Calculated properties

amorphous SiO2 with 4.1 Si-CH3 per nm², surface C atom (bonded to 4 H; 2.3 Å below the adsorbate-free surface's top heavy atom) beside reacted atomic H (turned into CH4 (with CH3 from the slab, with no bond to the surface)), coverage 0.69 per nm² by r2SCAN ΔSCF on r2SCAN+rVV10 geometries (remark: its lab check passed, but had no case like this; one small patch, and a learned potential made the glass; other products may be lower) → core-level C 1s binding energy (from the vacuum level of the adsorbate-free surface, calibrated to one measured line) 289.04 eV
bare Ru(0001), C atom (bonded to 3 H and C) of intact adsorbed MeCHO, coverage 0.99 per nm² by PBEsol ΔSCF on r2SCAN+rVV10 geometries (remark: at best metastable, as a reacted form is lower) → core-level C 1s binding energy (from the Fermi level, calibrated to one measured line) 284.49 eV
adsorbate-free Mo (110) facet, C atom (bonded to 2 H, C and Ru, and to Mo of the surface) of intact adsorbed RuCpEt(CO)2, coverage 0.89 × 10¹⁴ cm⁻² by PBEsol ΔSCF on r2SCAN+rVV10 geometries (remark: its lab check passed, but had no case like this) → core-level C 1s binding energy (from the Fermi level, calibrated to one measured line) 284.17 eV